Calculated properties

Si(110) with a monolayer of H (one on each outermost Si atom), etch step (*Si)(*SiH)2Si• + COF2(g) → (*Si)(*SiH)2SiF + COF(g) (the dangling bond taking F from COF2), supercell cross-section 1.25 nm² | HSE06-D3(BJ)//r²SCAN+rVV10 (remark: this method missed its lab check on barriers; semilocal DFT tends to lower or remove radicals' barriers) | activation barrier (from the adsorbed state): 1.41 eV | transition-state energy (relative to the separated reactants): 1.22 eV | reverse barrier (from the adsorbed products): 1.71 eV | overall barrier (largest rise from any state to a later one, desorption included): 1.41 eV
gaseous CrO2H(NMe2), name: (dimethylamido)hydridodioxochromium | ωB97M-V//ωB97X-D3(BJ) | N 2p share of the orbital emptied by vertical ionization: 52 % | Cr 3d share of the orbital emptied by vertical ionization: 15 % | H 1s share of the orbital emptied by vertical ionization: 14 % | O 2p share of the orbital emptied by vertical ionization: 13 % | C 2p share of the orbital emptied by vertical ionization: 4 % | root-mean-square radius of the orbital emptied by vertical ionization: 1.7 Å
rock-salt MgO, Ni<sub>Mg</sub>, overall spin moment 1 μB when the defect charge is +1, 2 μB when it is 0 | DD-r²SCAN (remark: the carrier changes its orbital on the way; from an extrapolated curve; such barriers missed their lab check, and real ones can be far lower) | classical capture barrier from the configuration-coordinate curves (hole capture at charge 0): 0.00 eV
wurtzite GaN (P6<sub>3</sub>mc), Va<sub>N</sub>–Cd<sub>Ga</sub> complex, charge +1, spin 1/2, about Cs symmetry, nucleus: Ga with 3 N at 1.89 Å, 3.24 Å from the atom with the most spin | DD-PBE0 on HSE06 geometries (remark: this charge is never the stable one) | quadrupole coupling eQVzz/h of ⁶⁹Ga: 90.8 MHz | net spin on the atom (in its Voronoi cell): 0.108 electrons
bare TiN (100) substrate, surface N atom (bonded to 5 Ti, and to Si of the adsorbate; 0.3 Å above the adsorbate-free surface's top heavy atom) beside intact adsorbed SiMe2Cl2, adsorption density 0.86 nm⁻² | r²SCAN ΔSCF on r²SCAN+rVV10 geometries (remark: its lab check passed, but had no case like this; partly dissociated, with a bond stretched by over 18%; at best metastable, as a reacted form is lower) | core-level N 1s binding energy (from the Fermi level, calibrated to one measured line): 397.57 eV | core-level N 1s binding-energy shift (relative to the substrate's own line): 0.35 eV | initial-state part of the N 1s shift (relative to the substrate's own line): 0.04 eV | final-state (screening) part of the N 1s shift (relative to the substrate's own line): 0.31 eV
non-crystalline In-Zn oxide of metal composition In:Zn = 1:5, O atom (bonded to 3 In and 1 Zn; 3.67 Å from the defect) at an O vacancy holding one H (charge -1; as H on metal; the missing O was bonded to 1 In and 3 Zn; nearest metals Zn at 1.8 Å, Zn at 2.0 Å, Zn at 2.2 Å, In at 2.7 Å and Zn at 3.0 Å) | r²SCAN (remark: not checked against measurements; a learned potential made the glass; it may ionize in a larger cell; metals trap two of the electrons, and in HSE06 such forms are almost never as stable as charge +1; includes a lasting rearrangement of the glass; without the cell's charged background, about 0.2 eV higher per unit of positive charge; with the core hole its sign may differ) | initial-state O 1s binding-energy shift (relative to its element's mean in the defect-free film): -0.11 eV | initial-state O 1s binding-energy shift (relative to the same atom without the defect): 0.00 eV
polar orthorhombic HfO<sub>2</sub> (Pca2<sub>1</sub>), Ta<sub>Hf</sub>–Mg<sub>Hf</sub> complex, charge -2, spin 1/2, about C1 symmetry, nucleus: O with 2 Hf at 2.04 to 2.11 Å and 1 Ta at 2.13 Å, 2.13 Å from the atom with the most spin | DD-PBE0 on HSE06 geometries (remark: the electron may be partly the host's own) | isotropic ¹⁷O hyperfine coupling a: -2.34 MHz | axial ¹⁷O hyperfine coupling b (A∥ = a + 2b): -3.57 MHz | quadrupole coupling eQVzz/h of ¹⁷O: 2.32 MHz | net spin on the atom (in its Voronoi cell): 0.042 electrons
the reactant complex of the gas-phase ligand exchange WH2Br3 + AlH3 → WH3Br2 + AlH2Br, doublet | PW6B95-D3(BJ)//ωB97X-D3(BJ) (remark: not checked against measurements; strong spin-orbit coupling is left out) | enthalpy at 298 K relative to the separated reactants: -127.9 kJ/mol
cubic Y2O3 (Ia-3), interstitial O, charge +1, C1 symmetry | HSE06 at r²SCAN's lattice | bond length O-O (at the defect): 1.311 Å
the third transition state in the aqueous cleavage of the Zr-N bond of ZrF3-NHZr(OH)3 (a cluster model of the oxidised surface of a nitride of Zr) by HF2⁻, 3 further explicit waters, etchant at 1 mol/L, a path on which the metal first binds the new group; at this point: Zr-N breaks | B3LYP-D4/C-PCM | Zr-N distance (bond to the leaving group): 3.236 Å | magnitude of the imaginary frequency: 99 cm-1
BN, recoiling N atom, hexagonal BN structure, bonded to 3 B, 192-atom cell at 0 K, at r2SCAN+rVV10's lattice, kicked about 3° off [10-10], 57° from pointing at a bonded neighbour, on a line that passes 0.1 Å from the B atom 2.9 Å ahead | r²SCAN molecular dynamics | farthest excursion of the struck atom (after a recoil of 11.9 eV): 0.94 Å | farthest excursion of the struck atom (after a recoil of 14.3 eV): 1.06 Å | farthest excursion of the struck atom (after a recoil of 17.2 eV): 1.20 Å | farthest excursion of the struck atom (after a recoil of 20.6 eV): 1.35 Å | farthest excursion of the struck atom (after a recoil of 24.8 eV): 1.52 Å | farthest excursion of the struck atom (after a recoil of 29.7 eV): 1.75 Å
a single Mn adatom on Ta(110) under 1.5% of biaxial compression | r²SCAN+rVV10 | distance to the nearest Ta atom (at the easiest hop's saddle): 2.66 Å | height above the clean surface's outermost atom (at the easiest hop's saddle): 2.17 Å | Bader charge (at the easiest hop's saddle): 0.10 e | magnitude of its Hirshfeld spin moment (at the easiest hop's saddle): 4.48 μB
the aqueous cleavage of the Si-Si bond of SiH2(SiH3)-SiH3 (a cluster model of silicon) by HF2⁻, 2 further explicit waters, etchant at 1 mol/L, associative path | ωB97M-V/C-PCM//B3LYP-D4 (remark: this method missed its lab check; the change with temperature is unreliable) | log10 of the Eyring rate per bond in s⁻¹ (80 °C, 1 mol/L of etchant): -2.6
Nb (Im-3m), interstitial B, most stable site, B next to 6 Nb, B taken from B2H6 with release of H2 | r²SCAN+rVV10 on rescaled r²SCAN geometries (remark: the same calculation in r2SCAN missed its lab check on heats of solution) | solution energy (without zero-point energy): 0.00 eV | solution energy (with zero-point energy from r2SCAN): -0.33 eV
near-interface Hf-O bond (regular, non-defective) in the HfO<sub>2</sub>/InAs(001) stack with the In-terminated substrate, 3.2 Å into the amorphous HfO2 from interface 1, the upper cation-terminated (001) face of InAs against HfO2, total charge 0, reaction: among the atoms of Hf-O + H2, a step that breaks In-O, In-O, O-Hf, O-Hf, Hf-O and H-H and forms In-O, In-H, O-Hf, O-H, O-Hf, Hf-O and Hf-O | HISS + transition-state theory with a kT/h prefactor (remark: one path at one site in one model; a more direct path may be much lower; not checked against measurements) | log10 of the zero-point-corrected forward rate per second (at 125 °C): 1.0 | log10 of the zero-point-corrected forward rate per second (at 400 °C): 6.1 | log10 of the zero-point-corrected reverse rate per second (at 125 °C): 6.7 | log10 of the zero-point-corrected reverse rate per second (at 400 °C): 9.5
scandium-doped HfO<sub>2</sub>, antipolar orthorhombic phase (Pbca), 6.25% of cation sites doped, 1.56% of oxygen sites vacant as compensation, polar-phase (111) in-plane lattice, ε<sub>∥</sub> = -2%, this phase in its lowest-energy epitaxial orientation, single quasirandom Hf<sub>30</sub>Sc<sub>2</sub>O<sub>63</sub> supercell | r²SCAN+rVV10 (remark: not checked against measurements) | shortest edge of the pseudocubic cell: 4.964 Å | middle edge of the pseudocubic cell: 5.023 Å | longest edge of the pseudocubic cell: 5.184 Å
reaction CO<sub>2</sub>* → CO* + O* on Ir(111) precovered with 3.9 CO per nm², cell cross-section 1.03 nm^2 | harmonic transition-state theory on rev-vdW-DF2 (remark: this method missed its lab check on clean surfaces' barriers) | log10 of the forward rate constant in s⁻¹ (200 °C): 3.4 | log10 of the forward rate constant in s⁻¹ (300 °C): 4.7 | log10 of the forward rate constant in s⁻¹ (400 °C): 5.6 | log10 of the backward rate constant in s⁻¹ (300 °C, per site at unit coverages): 1.6 | log10 of the reaction probability per collision from the gas (300 °C, if the layer doesn't block it): -8.0
bare W(110), surface W atom (bonded to 10 W, and to Al of the adsorbate; level with the adsorbate-free surface's top heavy atom) beside intact adsorbed AlMe2(OiPr), coverage 0.88 per nm² | r²SCAN+rVV10 (remark: at best metastable, as a reacted form is lower) | shortest bond length W-W: 2.66 Å | longest bond length W-W: 3.18 Å | bond length W-Al (to the adsorbate): 2.77 Å
wurtzite AlN (P63mc), C on N's site next to Si on Al's site, charge +1, spin 1/2, about Cs symmetry, nucleus: C with 1 Si at 1.82 Å and 3 Al at 1.99 to 2.11 Å, part of the defect and with the most spin | r²SCAN on HSE06 geometries (remark: in a test radical the isotropic part was over 25% off the all-electron value) | isotropic ¹³C hyperfine coupling a: 69.2 MHz | axial ¹³C hyperfine coupling b (A∥ = a + 2b): 54.6 MHz
a-InGaZnO<sub>4</sub> obtained at a quenching rate of 3 K ps⁻¹, O atom (bonded to 1 In and 2 Ga; 3.63 Å from the defect) at an O vacancy holding one H (charge -1; as H on metal; the missing O was bonded to 1 In, 1 Ga and 1 Zn; nearest metals Ga at 1.6 Å, In at 1.9 Å, Zn at 1.9 Å, Ga at 3.2 Å and In at 3.5 Å) | r²SCAN (remark: such values missed their lab check; a learned potential made the glass; metals trap two of the electrons, and in HSE06 such forms are almost never as stable as charge +1; includes a lasting rearrangement of the glass) | quadrupole coupling C_Q of ¹⁷O: 5.76 MHz | field-gradient asymmetry η: 0.53
the aqueous cleavage of the Si-O bond of Si(NH2)2(OH)-OSiH3 (a cluster model of silicon oxynitride) by H2F3⁻, 3 further explicit waters, etchant at 1 mol/L, associative path | LC-ωPBE-D3(BJ)/SMD//B3LYP-D4 (remark: this method missed its lab check; probably overstates the barrier, as another protonated group would leave first) | Gibbs energy barrier at 25 °C (largest rise from the reactants or any minimum reached first): 95.9 kJ/mol | log10 of the Eyring rate per bond in s⁻¹ (25 °C, 1 mol/L of etchant): -4.0
bixbyite In2O3 (Ia-3), Mg on In's site next to a vacancy of In, on the In site with 6 O neighbours at a mean 2.18 Å and the In site with 6 O neighbours at a mean 2.19 Å, net spin 4 μB at charge +2 and 3 μB at charge +1 | r²SCAN + one-dimensional multiphonon theory with HSE06 coupling (remark: the same atoms are lower as another defect; one charge would lose its carrier to a band; from an extrapolated curve; other routes probably dominate; such values missed their lab check badly, and real capture can be far faster) | direct multiphonon capture cross-section at 300 K (electron capture at charge +2): 2.8e-22 cm²
Os (P63/mmc), free-standing 0.65 nm thick (0001) film, 3 atomic layers, with 7.7 Cl atoms/nm² adsorbed in an ordered layer on the top face, 300 K, current along [11-20] | r²SCAN (remark: not checked against measurements; the adsorbed atoms are so close that they probably repel and overlap) | ballistic conductance per width (Fermi level shifted by -0.2 eV): 9.30 G₀/nm | ballistic conductance per width (Fermi level shifted by -0.1 eV): 9.01 G₀/nm | ballistic conductance per width (Fermi level shifted by +0.1 eV): 9.27 G₀/nm | ballistic conductance per width (Fermi level shifted by +0.2 eV): 9.53 G₀/nm
breakup of surface-bound SiOCH(CH<sub>3</sub>)<sub>2</sub> into surface-bound CH<sub>3</sub>CH(CH<sub>3</sub>)O and Si fragments on (0001)-oriented, Si/Ti-terminated Ti<sub>5</sub>Si<sub>3</sub> | harmonic transition-state theory on r²SCAN+rVV10//rev-vdW-DF2 (remark: the same calculation in rev-vdW-DF2 missed its lab check on barriers; run without spin, with rev-vdW-DF2's change with spin added; the program warned about an electronic state) | log10 of the forward rate constant in s⁻¹ (200 °C): 8.5 | log10 of the forward rate constant in s⁻¹ (300 °C): 9.3 | log10 of the forward rate constant in s⁻¹ (400 °C): 9.8 | log10 of the backward rate constant in s⁻¹ (300 °C, per site at unit coverages): -2.9
ordered Hf<sub>0.5</sub>Zr<sub>0.5</sub>O<sub>2</sub> (Pc), Va<sub>Hf</sub>–W<sub>Hf</sub> complex, polar orthorhombic phase, Hf and Zr in alternate (001) planes, charge -1, spin 1/2, about C1 symmetry, nucleus: O with 2 Zr at 2.15 to 2.28 Å, 2 Hf at 2.17 to 2.25 Å and 1 O at 2.23 Å, 2.23 Å from the atom with the most spin | DD-PBE0 on HSE06 geometries (remark: this charge is never the stable one) | isotropic ¹⁷O hyperfine coupling a: -45.0 MHz | axial ¹⁷O hyperfine coupling b (A∥ = a + 2b): -26.8 MHz | quadrupole coupling eQVzz/h of ¹⁷O: -2.05 MHz | net spin on the atom (in its Voronoi cell): 0.157 electrons
interstitial N atom in the subsurface layers of the Al/Rh-terminated RhAl(110) slab, most favorable subsurface site in the top 2.15 Å for the most weakly adsorbed atom at a coverage of 5.3 N atoms per nm² (4 per supercell), the rest left on the surface | rev-vdW-DF2 | vibrational frequency of N in the fixed host (lowest of three modes): 384 cm⁻¹ | vibrational frequency of N in the fixed host (middle of three modes): 436 cm⁻¹ | vibrational frequency of N in the fixed host (highest of three modes): 604 cm⁻¹
tetragonal (P42/nmc) HfO2 with Al on 3.12% of the cation sites and H on 1.56% of the anion sites, stress-free, one quasi-random Hf31AlO63H cell | HSE06 on r²SCAN+rVV10 geometries (remark: not checked against measurements; the tetragonal cell is distorted, and is tetragonal only on average) | highest filled level relative to the polar Pca21 phase's (aligned at the anions): 0.05 eV | lowest empty level relative to the polar Pca21 phase's (aligned at the anions): 0.16 eV
non-crystalline In–Ga–Zn oxide with [In]:[Ga]:[Zn] = 1:4:1, O atom (bonded to 2 In and 1 Ga at 1.87 to 2.16 Å), sample 6, generated by quenching, no defect introduced | r²SCAN (remark: such values missed their lab check; a learned potential made the glass) | quadrupole coupling C_Q of ¹⁷O: 5.51 MHz | field-gradient asymmetry η: 0.12
Ho-doped tetragonal (P42/nmc) HfO<sub>2</sub> with Ho on 12.5% of cation sites and compensating vacancies on 3.12% of O sites, zero pressure, one Hf<sub>28</sub>Ho<sub>4</sub>O<sub>62</sub> SQS | r²SCAN+rVV10 (remark: the tetragonal cell is distorted, and is tetragonal only on average) | volume per cation site: 33.37 Å³
HfN (Fm-3m) | PBEsol on rescaled r²SCAN geometries | bulk density of states at the Fermi level: 0.297 states/(eV atom)
the transition state for diffusion of N into the Rh(100) surface, the most weakly bound atom of an adsorbed layer of 5.2 N atoms/nm² (3 per cell), with the others left on the surface, between its most stable site up to 2.15 Å deep and that 2.15 to 4.3 Å deep | rev-vdW-DF2 | largest displacement of a host atom (in the cell, from all its N atoms together): 0.86 Å | strain energy of the host lattice (in the cell, from all its N atoms together): 2.72 eV
non-crystalline Ga-Zn oxide of metal composition Ga:Zn = 1:2, O atom (bonded to 1 Ga and 3 Zn; 3.61 Å from the defect) at interstitial H (charge +1; as a hydroxyl; nearest metals Zn at 2.4 Å, Zn at 2.5 Å, Ga at 2.6 Å, Zn at 2.7 Å and Ga at 3.4 Å) | LAK on r²SCAN geometries (remark: such values missed their lab check; a learned potential made the glass; includes a lasting rearrangement of the glass; the sign means little, as η is near 1) | quadrupole coupling C_Q of ¹⁷O: 2.39 MHz